{"formula": "Ca2Au8Zn3Ga", "sg": "C222", "xc": "r2SCAN meta-GGA", "imaginary part of the interband dielectric function at 0.5 eV": 83, "imaginary part of the interband dielectric function at 0.75 eV": 55, "imaginary part of the interband dielectric function at 1 eV": 37, "imaginary part of the interband dielectric function at 1.25 eV": 27, "imaginary part of the interband dielectric function at 1.5 eV": 27, "imaginary part of the interband dielectric function at 2 eV": 18}
{"formula": "TiNiRhIn", "sg": "I-4m2", "xc": "r2SCAN meta-GGA", "imaginary part of the interband dielectric function at 3 eV": 24, "imaginary part of the interband dielectric function at 5 eV": 8.6}
{"formula": "Au2InSb", "sg": "Amm2", "xc": "r2SCAN meta-GGA", "imaginary part of the interband dielectric function at 0.5 eV": 42, "imaginary part of the interband dielectric function at 0.75 eV": 60, "imaginary part of the interband dielectric function at 1 eV": 73, "imaginary part of the interband dielectric function at 1.25 eV": 62, "imaginary part of the interband dielectric function at 1.5 eV": 39, "imaginary part of the interband dielectric function at 2 eV": 19}
{"formula": "Y3Au2Al4", "sg": "C2/m", "xc": "r2SCAN meta-GGA", "imaginary part of the interband dielectric function at 0.5 eV": 49, "imaginary part of the interband dielectric function at 0.75 eV": 38, "imaginary part of the interband dielectric function at 1 eV": 45, "imaginary part of the interband dielectric function at 1.25 eV": 35, "imaginary part of the interband dielectric function at 1.5 eV": 27, "imaginary part of the interband dielectric function at 2 eV": 15}
{"formula": "YMgRh2", "sg": "P4/mmm", "xc": "r2SCAN meta-GGA", "imaginary part of the interband dielectric function at 3 eV": 8.2, "imaginary part of the interband dielectric function at 5 eV": 8.3}
{"formula": "Ti4Fe5Al", "sg": "P4/mmm", "xc": "r2SCAN meta-GGA", "imaginary part of the interband dielectric function at 3 eV": 29, "imaginary part of the interband dielectric function at 5 eV": 11}
{"formula": "YCu2GaGe", "sg": "P4/nmm", "xc": "r2SCAN meta-GGA", "imaginary part of the interband dielectric function at 3 eV": 12, "imaginary part of the interband dielectric function at 5 eV": 8.0}
{"formula": "Ca2Ir2ZnGa3", "sg": "Cm", "xc": "r2SCAN meta-GGA", "imaginary part of the interband dielectric function at 0.5 eV": 58, "imaginary part of the interband dielectric function at 0.75 eV": 36, "imaginary part of the interband dielectric function at 1 eV": 30, "imaginary part of the interband dielectric function at 1.25 eV": 23, "imaginary part of the interband dielectric function at 1.5 eV": 24, "imaginary part of the interband dielectric function at 2 eV": 12}
{"formula": "HgSbP", "sg": "P3m1", "xc": "r2SCAN+rVV10", "imaginary part of the interband dielectric function at 3 eV": 14, "imaginary part of the interband dielectric function at 5 eV": 5.7}
{"formula": "BaAg6Sn4", "sg": "P-6m2", "xc": "r2SCAN meta-GGA", "imaginary part of the interband dielectric function at 0.5 eV": 104, "imaginary part of the interband dielectric function at 0.75 eV": 75, "imaginary part of the interband dielectric function at 1 eV": 49, "imaginary part of the interband dielectric function at 1.25 eV": 33, "imaginary part of the interband dielectric function at 1.5 eV": 19, "imaginary part of the interband dielectric function at 2 eV": 12}
{"formula": "Hg2SnGeAs4", "sg": "I-4", "xc": "r2SCAN+rVV10", "imaginary part of the interband dielectric function at 3 eV": 14, "imaginary part of the interband dielectric function at 5 eV": 10}
{"formula": "Rh5BeGa4", "sg": "P4/mmm", "xc": "r2SCAN meta-GGA", "imaginary part of the interband dielectric function at 3 eV": 14, "imaginary part of the interband dielectric function at 5 eV": 4.6}
{"formula": "ScNi4Si", "sg": "Cmmm", "xc": "r2SCAN meta-GGA", "imaginary part of the interband dielectric function at 3 eV": 11, "imaginary part of the interband dielectric function at 5 eV": 6.0}
{"formula": "LiRuIn2", "sg": "Fm-3m", "xc": "r2SCAN meta-GGA", "imaginary part of the interband dielectric function at 0.5 eV": 40, "imaginary part of the interband dielectric function at 0.75 eV": 36, "imaginary part of the interband dielectric function at 1 eV": 20, "imaginary part of the interband dielectric function at 1.25 eV": 18, "imaginary part of the interband dielectric function at 1.5 eV": 18, "imaginary part of the interband dielectric function at 2 eV": 13}
{"formula": "Pd8AgSn2", "sg": "Immm", "xc": "r2SCAN meta-GGA", "imaginary part of the interband dielectric function at 3 eV": 9.3, "imaginary part of the interband dielectric function at 5 eV": 4.8}
{"formula": "SnTe5", "sg": "C2/m", "xc": "r2SCAN+rVV10", "imaginary part of the interband dielectric function at 3 eV": 21, "imaginary part of the interband dielectric function at 5 eV": 6.5}